{"compound": "BaPd₂SnSb (barium palladium tin antimonide)", "space_group": "P2₁/m", "method": "DFT-r2SCAN", "Ba 5d contribution to N(EF) in states per eV per Ba atom": 0.50, "Pd 4d contribution to N(EF) in states per eV per Pd atom": 0.32, "Sn 5s contribution to N(EF) in states per eV per Sn atom": 0.073, "Sn 5p contribution to N(EF) in states per eV per Sn atom": 0.47, "Sb 5s contribution to N(EF) in states per eV per Sb atom": 0.031, "Sb 5p contribution to N(EF) in states per eV per Sb atom": 0.67}
{"compound": "FeRh6Ir", "space_group": "Fm-3m", "method": "DFT-r2SCAN", "Fe 3d contribution to N(EF) in states per eV per Fe atom": 0.45, "Rh 4d contribution to N(EF) in states per eV per Rh atom": 0.83, "Ir 5d contribution to N(EF) in states per eV per Ir atom": 0.92}
{"compound": "intermetallic CaLa₃Rh₂", "space_group": "C2/m", "method": "DFT-r2SCAN", "Ca 3d contribution to N(EF) in states per eV per Ca atom": 0.35, "La 5d contribution to N(EF) in states per eV per La atom": 0.97, "La 4f contribution to N(EF) in states per eV per La atom": 0.072, "Rh 4d contribution to N(EF) in states per eV per Rh atom": 0.11}
{"compound": "intermetallic LaYMgGa", "space_group": "F-43m", "method": "DFT-r2SCAN", "La 5d contribution to N(EF) in states per eV per La atom": 1.01, "La 4f contribution to N(EF) in states per eV per La atom": 0.11, "Y 4d contribution to N(EF) in states per eV per Y atom": 1.08, "Ga 4s contribution to N(EF) in states per eV per Ga atom": 0.031, "Ga 4p contribution to N(EF) in states per eV per Ga atom": 0.086}
{"compound": "Ni₃AlSi₂ (nickel aluminum silicide)", "space_group": "P-3m1", "method": "DFT-r2SCAN", "Ni 3d contribution to N(EF) in states per eV per Ni atom": 0.20, "Al 3p contribution to N(EF) in states per eV per Al atom": 0.13, "Si 3p contribution to N(EF) in states per eV per Si atom": 0.18}
{"compound": "intermetallic CuAu₃Zn₄", "space_group": "R-3m", "method": "DFT-r2SCAN", "Cu 3d contribution to N(EF) in states per eV per Cu atom": 0.058, "Au 5d contribution to N(EF) in states per eV per Au atom": 0.056, "Zn 3d contribution to N(EF) in states per eV per Zn atom": 0.005}
{"compound": "Cu4AuZn4", "space_group": "I4/mmm", "method": "DFT-r2SCAN", "Cu 3d contribution to N(EF) in states per eV per Cu atom": 0.082, "Au 5d contribution to N(EF) in states per eV per Au atom": 0.073, "Zn 3d contribution to N(EF) in states per eV per Zn atom": 0.007}
{"compound": "MgPd₃B (magnesium palladium boride)", "space_group": "C2", "method": "DFT-r2SCAN", "Pd 4d contribution to N(EF) in states per eV per Pd atom": 0.14, "B 2p contribution to N(EF) in states per eV per B atom": 0.30}